Computed values

rutile SnO2 (space group P42/mnm), F on O's site, charge +1, atom: Sn with 5 O at 2.01 to 2.06 Å and 1 F at 2.21 Å, 2.2 Å from the defect | r2SCAN | Bader charge of Sn (ground state): 2.58 e | change in the Bader charge of Sn (from the perfect crystal): 0.00 e